DFT results

| Crystal | Space group | System | Functional | Remark | Result |
|---|---|---|---|---|---|
| La2MnN3 | Immm | (101) surface | r²SCAN+rVV10 | may be polar | surface energy γ 1.37 J m-2 |
| NaTa25Te6Se4 | No. 75 | - | r²SCAN+rVV10 | - | magnetic moment per atom 0.00 μB/atom |
| ε-molybdenum trioxide | - | - | the RPA on parting layers (on PBEsol's orbitals, with r²SCAN+rVV10's spacing and relaxation) | - | RPA exfoliation energy 20.7 meV/Å^2 |
| ScZr2Co | No. 62 | - | r2SCAN | - | volumetric mass density 5.89 g/cm3; E_compound − E_competing phases 67 meV per atom; cohesive energy (E_coh) 5.13 eV per atom; electronic DOS g(EF) 0.87 per eV per atom |